formula & case & theory & remark & result \\
\hline
nitrogen dangling bond with two Si back-bond neighbors near the interface between nitrided SiO$_{2}$ and Si(110) & depth in Si = 0.2 Å, relative to interface 2 & hybrid DFT (HSE06) & one site in one model; the defect moves or rebonds away from this site & net spin moment (charge state +1) 0.00 μB; length of the N atom's shortest bond, to Si (charge state +1) 1.689 Å; intrinsic atomic orbital (IAO) charge of the N atom (charge state +1) -1.06 e \\
interstitial H near the interface between nitrided SiO$_{2}$ and the polar faces of 4H-SiC & in amorphous SiO$_{2}$, 1.9 Å from interface 1 (nitrided SiO$_{2}$ on Si-face 4H-SiC(0001)), bonded to 1 N for q = +1 and 1 Si for q = -1 & hybrid DFT (HSE06) & one site in one model & net spin moment (charge state +1) 0.00 μB; length of the H atom's shortest bond, to N (charge state +1) 1.033 Å; intrinsic atomic orbital (IAO) charge of the H atom (charge state +1) 0.33 e \\